freestanding (100)-oriented monoclinic ZrO2 (P21/c) thin film with a thickness of 6 cation layers, H2O adsorbed on both faces, 1 per 28 Å² on each by r2SCAN+rVV10 (remark: not checked against measurements; sensitive to the arrangement of H; the k-mesh can miss a band edge) => mean IE of the two faces 6.94 eV, electron affinity averaged over both surfaces 2.67 eV, calculated electronic band gap (counting any surface states) 4.3 eV
a free-standing (-101) film of 8 cation layers cut from monoclinic (P21/c) HfO2, at -1.5% biaxial strain, bare by HSE06 on r2SCAN+rVV10 geometries (remark: this method missed its lab check; the k-mesh can miss a band edge) => ionisation potential from the bulk valence band maximum averaged over the two faces 7.58 eV